Computed values

One extra Cd atom in V₂AlC in P6₃/mmc, no. 194 (on an Al site, having kicked out the Al atom) was studied in DFT (r2SCAN), where its μ(Cd) equals 0 Bohr magnetons, its trace of the relaxation volume tensor equals 21.0 Å^3, its minimum Cd-V distance equals 2.75 Å and its minimum Cd-Al distance equals 2.87 Å.
Within DFT (r2SCAN), an In atom (bonded to 5 O at 2.09 to 2.25 Å) in amorphous In-Ga-Zn oxide (In:Ga:Zn = 2:1:3) (defect-free, quenched sample 6) (remark: such values missed their lab check, which had only other elements; a learned potential made the glass) is found to have a ¹¹⁵In nuclear quadrupole coupling constant (C_Q) of 121 MHz and an asymmetry parameter η of the electric field gradient tensor of 0.73.
the third intermediate in the aqueous cleavage of the Si-O bond of SiF3-OZr(OH)3 (a cluster model of a silicate of Zr) by HF with H3O⁺ (3 further explicit waters, etchant at 1 mol/L, its parts already together, associative path; at this point: adduct) was studied in B3LYP-D4/C-PCM, where its interatomic distance r(Si-O) for the bond to the departing group equals 1.798 Å.
Strontium incorporated on the aluminum sublattice (Sr_{Al}) in wurtzite AlN in P6₃mc, no. 186 (charge +2, spin 3/2, about Cs symmetry, nucleus: Al with 4 N at 1.85 to 1.92 Å, 1.92 Å from the atom with the most spin, mean of 2 alike) was studied in r2SCAN on HSE06 geometries (remark: the ground state is unsure), where its ²⁷Al quadrupolar coupling constant equals 6.63 MHz and its Voronoi spin population of the atom equals -0.005 electrons.
Within DFT (r2SCAN), an extra Ni atom in borophosphosilicate glass at a 3:2:14 ratio of B to P to Si (q = +2, ensemble mean over amorphous models, lowest-energy site in each) (remark: the glass is a bond-switching model) is found to have a Ni Bader charge of 1.40 e and a total magnetisation of 2 Bohr magnetons.
HF on Rh(111) with 9.9 preadsorbed F atoms per nm² (supercell area of 1.01 nm²) was studied in optB88-vdW//rev-vdW-DF2 (remark: the same calculation in rev-vdW-DF2 missed its lab check on clean surfaces; an adsorbed state may be short-lived), where its E_ads (negative if bound) equals -0.76 eV.
Within DFT (r2SCAN), an O vacancy with 2 N in place of 2 O beside it near the interface of amorphous Al₂O₃ on amorphous InGaZnO₄ (a-Al₂O₃ side of interface 1, d = 1.2 Å) (remark: one site in one model; the glass itself may hold the carrier; includes a wider rearrangement of the stack; an unsure charge correction; the same calculation in HSE06 missed its lab check) is found to have an ε(+4/0) − E_VBM, a-InGaZnO₄ of 0.53 eV.
interstitial hydrogen in amorphous indium hafnium oxide (In:Hf = 5:1) (avg. over sites) was studied in DD-PBE0 (remark: a learned potential made the glass; not checked against measurements; some of its traps are shallow in r2SCAN, and may ionise in a larger cell), where its (+/−) level's depth below the conduction band minimum equals -0.38 eV and its +1/-1 defect level depth below the conduction band edge (positive = below E_C), after any hop to a lower-energy site in each charge state equals -0.34 eV.
The band of the Si-H stretch of SiH3 bonded to O (the 2nd highest in wavenumber of 3 such; one mode per cell) at the reacting site before the step O-H* + O-SiH3* → (O)2SiH2* + H2 (earlier: SiH3(NiPr2) binds at O-H and loses NiPr2 as HNiPr2) on amorphous InGaZnO₄ slab bearing 6.9 OH per square nanometer of surface (1.2 nm² surface cell) was studied in DFT-PBEsol (remark: not checked against measurements; one small patch, and a learned potential made the glass; rough, from few k-points), where its in-plane infrared intensity I_x + I_y per cell equals 57 km/mol.
Within DD-r2SCAN, the titanium-hydrogen pair (Ti_{Hf}–Hᵢ) in monoclinic HfO₂ in P2₁/c, no. 14 (total spin moment of 0 μB in the -1 charge state and 1 μB in the -2 charge state, with a metastable structure in the -1 charge state) (remark: one charge is never the lowest (negative U); the pair isn't bound at some charges; the host also self-traps holes; such barriers missed their lab check, and real ones can be far lower) is found to have a Marcus activation energy for hole capture by the defect in charge state -2 of 2.20 eV.
Within RPBE//rev-vdW-DF2, Rh(CH₂CHCH₂)(CO)₂ adsorbed on Si-terminated MnP-type RhSi(011) (axes b < a < c) precovered with 12.6 H per nm² (supercell area of 1.58 nm²) (remark: the same calculation in rev-vdW-DF2 missed its lab check on clean surfaces; the layer rearranges into a higher form than its reference, and a lower one may exist) is found to have an E_ads (negative if bound) of 0.43 eV and a change in adsorption energy relative to the clean surface (positive = weaker binding) of 1.46 eV.
An O atom (bonded to 1 In and 2 Ga; 3.28 Å from the defect) at an O vacancy holding two H (charge +2; as one H on metal and a hydroxyl; the missing O was bonded to 1 In and 2 Ga; nearest metals Ga at 1.9 Å, In at 1.9 Å, Ga at 3.1 Å, Ga at 3.2 Å and Ga at 3.6 Å) in In-Ga-Zn oxide (amorphous, 2:3:1 metal atomic ratio) was studied in DFT (r2SCAN) (remark: such values missed their lab check; a learned potential made the glass; includes a lasting rearrangement of the glass; the sign means little, as η is near 1), where its ¹⁷O quadrupole coupling constant (C_Q) equals -2.83 MHz and its asymmetry parameter η of the electric field gradient tensor equals 0.96.
Interstitial Mo in wurtzite GaN in P63mc (charge +2, spin 1, about Cs symmetry, nucleus: Ga with 4 N at 1.91 to 1.99 Å, 3.87 Å from the atom with the most spin, mean of 2 alike) was studied in r2SCAN on HSE06 geometries, where its ⁶⁹Ga quadrupole coupling constant equals 19.3 MHz and its Voronoi spin population of the atom equals 0.002 electrons.
Within DFT (r2SCAN), an O atom (bonded to 2 In and 1 Ga; 3.44 Å from the defect) at an O vacancy (charge +2; the missing O was bonded to 3 In and 1 Zn; nearest metals Zn at 2.2 Å, In at 2.4 Å, In at 2.5 Å, In at 2.6 Å and In at 3.0 Å) in In-Ga-Zn oxide (amorphous, 5:1:3 metal atomic ratio) (remark: not checked against measurements; a learned potential made the glass; without the cell's charged background, about 0.2 eV higher per unit of positive charge; with the core hole its sign may differ) is found to have an initial-state chemical shift of the O 1s binding energy from its mean in the defect-free film of 0.13 eV and an initial-state ΔBE(O 1s) vs. the same atom without the defect of 0.10 eV.
Rh on Ti's site in rutile TiO2 in P42/mnm (charge +2, spin 3/2, about C2 symmetry, nucleus: O with 1 Rh at 1.82 Å and 2 Ti at 2.19 to 2.20 Å, 1.82 Å from the atom with the most spin, mean of 2 alike) was studied in hybrid DFT (HSE06) (remark: the ground state is unsure), where its smallest-magnitude principal value of the ¹⁷O hyperfine tensor equals -6.04 MHz, its ¹⁷O principal hyperfine coupling constant (middle by magnitude) equals 19.2 MHz, its principal component of A(¹⁷O) with the largest absolute value equals -59.1 MHz and its core correction A_1c to the ¹⁷O Fermi-contact hyperfine coupling equals 29.6 MHz.
An ordered monolayer of the carboxylic acid C7H5F9O2 (R-COOH → RCOO* + ½ H2, R = 1H,1H,2H,2H-perfluorohexyl) on bare W(110) was studied in rev-vdW-DF2 (remark: this kind of calculation missed its lab check; at one density or more, a carboxylate has bent over, and binds through its carbon too), where its packing density with the lowest energy per molecule among 2.36, 2.83 and 3.54 equals 2.36 molecules/nm².
A Si atom (bonded to 4 O at 1.59 to 1.71 Å; 3.8 Å from the defect's centre; 0.9 Å into the amorphous SiO2 from the interface) at interstitial O (charge 0; 0.7 Å into the amorphous SiO2 from the interface) in a stack of a-HfO₂/a-SiO₂ stack was studied in r2SCAN ΔSCF on HSE06 geometries (remark: atoms' shifts narrowly missed their lab check; one small model of the interface; includes a wider rearrangement of the stack; atoms move off their sites; the frozen core made Si's shifts 12% too large in test molecules), where its Si 2p CLS vs. the same atom with the defect absent equals -0.09 eV.
Within LC-ωPBE-D3(BJ)/SMD//B3LYP-D4, the aqueous cleavage of the Ga-P bond of Ga(OH)2(H2O)-PH2 (a cluster model of GaP) by HF (4 further explicit waters, etchant at 1 mol/L, a path on which the metal first binds the new group) (remark: this method missed its lab check; includes the metal's uptake of water; the metal may hold too few waters) is found to have a relative Gibbs free energy of INT1 vs. separated reactants (bond intact, no new non-water group on the metal, 25 °C) of -1.3 kJ mol⁻¹.
Within ωB97X-D3(BJ), the reactant complex of the gas-phase protolysis Sn(NH2)2Cl2 + NH3 → Sn(NH2)3Cl + HCl (singlet) is found to have a distance between the H and Cl atoms that become bonded in the reaction of 2.80 Å and a H-Cl Mayer bond order (bond formed by the reaction) of 0.02.
The fluorine-iron pair (F_{O}–Fe_{Ga}) in beta-Ga₂O₃ in C2/m, no. 12 (charge +1, spin 5/2, on the O site with 3 Ga at a mean 1.91 Å and the Ga site with 6 O at a mean 2.00 Å, about C1 symmetry, nucleus: O with 2 Ga at 1.84 to 1.96 Å and 1 Fe at 1.93 Å, 1.93 Å from the atom with the most spin) was studied in r2SCAN on HSE06 geometries (remark: in a test radical the isotropic part was over 25% off the all-electron value), where its isotropic ¹⁷O hyperfine constant A_iso equals -16.2 MHz and its uniaxial hyperfine constant b of the oxygen-17 nucleus (A∥ = a + 2b) equals -2.48 MHz.
The phosphorus-tin pair (P_{Si}–Sn_{Si}) in quartz (SiO₂) in P3₂21, no. 154 (total magnetic moment 0 μB for q = +1 and 1 μB for q = 0) was studied in DD-r2SCAN (remark: such values missed their lab check), where its structural relaxation energy of the q = +1 state from the atomic positions of the q = 0 state equals 2.37 eV and its structural relaxation energy of the q = 0 state from the atomic positions of the q = +1 state equals 2.03 eV.
Carbon incorporated on the oxygen sublattice (C_{O}) in α-Al₂O₃ (charge state +4, C relaxed off-center, resembling an interstitial–vacancy pair) was studied in r2SCAN + T-matrix (remark: not checked against measurements; the defect's scattering is probably a little low; a charged defect's resonance can depend on the cell's size), where its lowest phonon scattering resonance frequency (sharp or broad) from phase-shift analysis equals 4.9 THz.
Within ωB97M-V/SMD//B3LYP-D4, the aqueous In(OH)₂(H₂O)-OIn(OH)₂(H₂O) + H₃PO₄ reaction (In–O cleavage, In₂O₃ cluster model) (3 additional explicit water molecules, 1 M etchant, pathway in which the metal first binds the incoming group) (remark: this method missed its lab check; the change with temperature is unreliable; the metal has fewer neighbors than in many solids, so may react far more easily than its film; the metal may hold too few waters; ωB97M-V's barriers on metals are below measured ones; forms with a further bridge, which can be much lower, were left out) is found to have a Gibbs energy of activation at 80 °C taken as the largest increase from the reactants or any preceding minimum of 46.6 kJ mol⁻¹, a log10(k_Eyring/s⁻¹) per bond at 80 °C with 1 mol/L etchant of 6.0, a Gibbs energy of activation at 160 °C taken as the largest increase from the reactants or any preceding minimum of 47.4 kJ mol⁻¹ and a log10(k_Eyring/s⁻¹) per bond at 160 °C with 1 mol/L etchant of 7.2.
aqueous-phase oxidation of the Ge-Ge bond of GeH₂(OH)-GeH₃ (Ge cluster model) by H₂O₂ + F⁻ (3 more explicit waters, c(etchant) = 1 mol/L, etchant preassembled, oxidation in one step) was studied in ωB97M-V/SMD//B3LYP-D4 (remark: this method missed its lab check; ωB97M-V's barriers for Ge and SiGe are far above those from measured etch rates), where its gas-phase electronic contribution to the activation free energy at 25 °C equals 5.2 kJ mol⁻¹, its continuum solvation component of the Gibbs free energy barrier at 25 °C equals 83.8 kJ mol⁻¹, its ZPE correction to the activation free energy at 25 °C equals -5.7 kJ mol⁻¹, its thermal enthalpy part of the Gibbs energy barrier at 25 °C equals 1.4 kJ mol⁻¹ and its entropic contribution (−TΔS‡) to the Gibbs free energy of activation at 25 °C equals 48.5 kJ mol⁻¹.